When Mg substituting for In in In2SbBi (space group P-4m2) (1 in 16) is calculated with DFT-r2SCAN, the lattice constant a is 4.693 angstrom, the c-axis lattice parameter is 6.657 angstrom, the doped-site bond distance d_avg, averaged over the 4 nearest neighbours is 2.833 angstrom and the change in average atomic volume is -0.553 %.